Computed values

Within RPBE, the (001) surface of magnesium ruthenium silicide MgRuSi (P4/nmm) is found to have a H adsorption energy (RPBE) of -0.31 eV, an E$_{ads}$ of CH$_3$ (RPBE) of 0.44 eV and an E$_{ads}$(H) − E$_{ads}$(CH$_3$) (RPBE) of -0.75 eV.
The (0001) surface of magnesium platinum bismuth antimonide Mg$_3$Pt$_3$Bi$_2$Sb (P3m1) was studied in RPBE, where its H adsorption energy (RPBE) equals -0.10 eV, its E$_{ads}$ of CH$_3$ (RPBE) equals 0.96 eV and its E$_{ads}$(H) − E$_{ads}$(CH$_3$) (RPBE) equals -1.06 eV.
Within RPBE, the (10$\bar{1}$2) surface of TmZnIn intermetallic (P6$_3$mc) is found to have a H adsorption energy (RPBE) of -0.45 eV, a N adsorption energy (RPBE) of -1.38 eV and a RPBE adsorption energy difference E$_{ads}$(H) − E$_{ads}$(N) of 0.93 eV.
The (0001) surface of Pt$_2$InSn$_2$ intermetallic (P6$_3$/mmc) was studied in RPBE, where its H adsorption energy (RPBE) equals 0.16 eV.
The (010) surface of NbGa$_2$ intermetallic (Cmcm) was studied in RPBE, where its H adsorption energy (RPBE) equals -0.12 eV, its N adsorption energy (RPBE) equals -0.72 eV and its RPBE adsorption energy difference E$_{ads}$(H) − E$_{ads}$(N) equals 0.60 eV.
Within RPBE, the (100) surface of pyrite-type PtSb2 (Pa-3) is found to have a H adsorption energy (RPBE) of 0.15 eV, an E$_{ads}$ of CO (RPBE) of -0.51 eV and an E$_{ads}$(H) − E$_{ads}$(CO) (RPBE) of 0.66 eV.
The (1 0 0) surface plane of Al2GaInPd4 (P2_1) was studied in RPBE, where its H adsorption energy (RPBE) equals 0.34 eV, its E$_{ads}$ of CO (RPBE) equals -0.54 eV and its E$_{ads}$(H) − E$_{ads}$(CO) (RPBE) equals 0.88 eV.
The (10-11) surface of Er3Pt2 (R-3) was studied in RPBE, where its H adsorption energy (RPBE) equals -0.57 eV.
Within RPBE, the (0001) surface of nickel lead arsenide Ni$_7$Pb$_4$As$_6$ (R$\bar{3}$m) is found to have a H adsorption energy (RPBE) of 0.47 eV.
Within RPBE, the (001) surface of ThPd$_2$ intermetallic (I4/mmm) is found to have a H adsorption energy (RPBE) of -0.35 eV, an E$_{ads}$ of CO (RPBE) of -0.56 eV and an E$_{ads}$(H) − E$_{ads}$(CO) (RPBE) of 0.21 eV.
Within RPBE, the (101) surface of potarite (PdHg) (P4/mmm) is found to have a H adsorption energy (RPBE) of 0.06 eV, an E$_{ads}$ of CO (RPBE) of -0.69 eV and an E$_{ads}$(H) − E$_{ads}$(CO) (RPBE) of 0.74 eV.
The (121) surface of thulium copper germanide Tm$_3$Cu$_4$Ge$_4$ (Immm) was studied in RPBE, where its H adsorption energy (RPBE) equals -0.30 eV.